Q: What does RPBE give for a single lanthanum atom adsorbed on the silicon-terminated (101) face of LaSi2 in the ThSi2 structure (lowest-energy surface reconstruction found within the (1×1) cell) (remark: not checked against measurements; its lowest form is La on Si's site plus Si adatom; this form of the face wouldn't be stable in equilibrium)?
A: The effective formation energy (stoichiometric bulk reference, 300 °C) is 1.18 eV.

Q: What does RPBE give for the silicon vacancy defect on the (001)-oriented surface of MnP-type PdSi terminated by Si atoms (unreconstructed surface, lowest-energy termination) (remark: not checked against measurements; its lowest form is 2 × Si vacancy plus Si adatom; a lower form of the defect may exist; may depend on the cell's size; may not be converged with the cell's size; this ideal face wouldn't be stable in equilibrium)?
A: The effective formation energy (stoichiometric bulk reference, 300 °C) is -1.94 eV.

Q: What does PBEsol give for the W surface vacancy of Si-terminated WSi2(112) in the C11b structure (lowest-energy surface reconstruction found within the (1×1) cell) (remark: not checked against measurements; its lowest form is Si vacancy plus W vacancy plus Si adatom; may depend on the cell's size; this form of the face wouldn't be stable in equilibrium; may not be converged with the cell's size)?
A: The effective formation energy (stoichiometric bulk reference, 300 °C) is 1.38 eV.